According to PBEsol+DMFT, Ti2CuAl (P4/mmm, #123) has a calculated E_gap of 0.00 eV.
According to HSE06, MgPd2Zn3 (P6/mmm, #191) has a calculated E_gap of 0.00 eV.
At the evGW@r2SCAN level, Sc2InAl2N5 (R3m, #160) shows a calculated E_gap of 2.37 eV.
At the PBEsol+DMFT level, LaCoSi2 (Cmcm, #63) shows a calculated E_gap of 0.00 eV.